Calculated properties

| compound | symmetry | case | functional | remark | result |
|---|---|---|---|---|---|
| TaHf₂C₃ | C2/m | C2/m order with 50% unlike pairs | MACE-MPA-0 (machine-learned potential) | - | atomic volume 12 Å³/atom |
| Ta2VC3 | Immm | - | rVV10 | - | near-Fermi-level density of states (DOS, window half-width ≈ 0.2 eV) 0.433 states/eV per atom |
| ordered Mo₀.₅W₀.₅N | P6̄m2 | +1% biaxial strain in the (0001) plane | DFT (PBEsol) | - | unit-cell edge length a 2.877 Å; cell parameter along the c axis 11.34 Å; theoretical density 12.57 g cm⁻³; average nearest-neighbor distance ⟨d_NN⟩ 2.162 Å; shortest center-to-vertex distance in the W coordination polyhedron 2.149 Å; maximum distance from W to its first-shell neighbors 2.191 Å |
| SnCSi₆ | P4̄2m | - | DFT (PBE) | doubtful | elastic stiffness constant C44 43.21 GPa; Poisson's ratio (Voigt–Reuss–Hill average) 0.284; estimated Vickers hardness (empirical correlation) 6.889 GPa; polycrystalline longitudinal elastic wave velocity v_l 6.797 km/s; shear sound speed (polycrystalline) 3.735 km/s; Debye temperature Θ_D from the average sound velocity 464.6 K |
| Zn₃SnS₄ | P4/mmm | - | PET-OMat-S (machine-learned potential) | - | atomic volume 19 Å³/atom |
| Al₄GaInN₆ | Cm | -2% biaxial strain in the (010) plane | DFT (PBE) | - | atomic volume 11 Å³/atom |
| NiRu | R3̄m | -0.8% biaxial strain in the (0001) plane | DFT (LDA) | doubtful | avg. in-plane stress (+ = tension) -5.436 GPa |
| VLiO₂ | R3̄m | -3% uniaxial strain along [0001] | DFT (r2SCAN) | - | atomic volume 8 Å³/atom |